DFT results

## Mg-Ti-In compound Mg5TiIn2 (Amm2, No. 38)
DFT (r2SCAN) results
resistivity–mean free path product along the worst axis: 30.6 ×10⁻¹⁶ Ω m²

## Ti-Au-Zn compound Ti2AuZn (P4/mmm, No. 123)
DFT (r2SCAN) results
formation energy from the elements: -0.38 eV atom⁻¹